First-principles data

With harmonic transition-state theory on optB88-vdW//rev-vdW-DF2, we obtain for Al(C2H5)F2(a) → AlF2(a) + C2H5(a) at the Al-terminated Al3Ta(110) surface (remark: the same calculation in rev-vdW-DF2 missed its lab check on barriers) a log10 of the forward rate constant in s⁻¹ (200 °C) of 3.3, a log10 of the forward rate constant in s⁻¹ (300 °C) of 5.0, a log10 of the forward rate constant in s⁻¹ (400 °C) of 6.1, a log10 of the backward rate constant in s⁻¹ (300 °C, per site at unit coverages) of 11.1 and a log10 of the reaction probability per collision from the gas (300 °C) of 0.0. With scalar-relativistic Hartree-Fock, we obtain for a single gas-phase pair of neutral Be and Y atoms (lowest electronic state found, relative to the separate atoms) (remark: not checked against measurements) an interaction energy (0.8 Å apart) of 94.69 eV, an interaction energy (0.9 Å apart) of 62.37 eV, an interaction energy (1 Å apart) of 41.17 eV, an interaction energy (1.1 Å apart) of 27.47 eV, an interaction energy (1.2 Å apart) of 18.72 eV and an interaction energy (1.3 Å apart) of 13.14 eV.